* GaSn2Ta5 (space group I4/mcm), (111) facet: r2SCAN meta-GGA (remark: perhaps lowered by a distortion) surface formation energy 2.03 J/m²
* Hf5Si3B (space group P63/mcm), (0001) surface: DFT (PBEsol) surface formation energy 2.32 J/m²
* InBi2 (space group P-3m1), (01-11) surface: r²SCAN+rVV10 surface formation energy 0.38 J/m²
* Bi2Mo3Te3 (space group P2_1/m), (100) facet: r²SCAN+rVV10 surface formation energy 0.20 J/m²
* C4Cr3Re2 (space group R3m), (10-14) facet, no spin: r2SCAN meta-GGA surface formation energy 3.22 J/m²
* Cs2SSe2 (space group Pmc2_1), (102) facet: r2SCAN meta-GGA surface formation energy 0.12 J/m²
* BeGa2O4 (space group Pnma), (001) surface: r2SCAN meta-GGA surface formation energy 1.06 J/m²
* In8O15Sn2 (space group C2/c), (10-2) facet: r2SCAN meta-GGA surface formation energy 0.78 J/m²
* NSc3Sn (space group Pm-3m), (310) facet: DFT (PBEsol) surface formation energy 1.58 J/m²
* Ag2In2Se3Te (space group C2), (001) facet: r²SCAN+rVV10 surface formation energy 0.43 J/m²
* B2Ta2W (space group P4/mbm), (110) facet: r2SCAN meta-GGA surface formation energy 3.78 J/m²
* AuCuHf2Zr2 (space group Cmmm), (100) facet: r2SCAN meta-GGA surface formation energy 1.92 J/m²
* Al2Cr3Ge4 (space group Pmmn), (001) facet: r2SCAN meta-GGA surface formation energy 1.16 J/m²
* Co4InMn2Sn (space group R-3m), (01-18) facet: r2SCAN meta-GGA surface formation energy 1.66 J/m²
* Au2Ta (space group P6/mmm), (10-11) facet: r²SCAN+rVV10 surface formation energy 2.06 J/m²
* Ag3PS4 (silver thiophosphate) (space group I-42m), (101) facet: r2SCAN meta-GGA surface formation energy 0.25 J/m²